LDA predicts that the Mg-Y-Cu-Au compound Mg3Y2CuAu [Amm2] has an E_f of -0.34 eV/atom.